First-principles data

r2SCAN meta-GGA gives Clᵢ in Nb₂N [P3̄1m, #162] (energetically most favorable site, Cl dislodges N and takes its place, 6 Nb and 1 N around Cl, host N moved off regular sites) a shortest chlorine-niobium distance of 2.34 Å, a shortest chlorine-nitrogen distance of 2.71 Å and a d(Cl–V_N) with the vacancy at the nearest ideal N site of 0.23 Å.
r2SCAN meta-GGA predicts that interstitial Cl in Nb4N3 [I4/mmm] (most stable site, Cl next to 6 Nb and 12 N) has a shortest chlorine-niobium distance of 2.51 Å, a shortest chlorine-nitrogen distance of 3.05 Å and a d(Cl–nearest ideal Nb site) of 2.07 Å.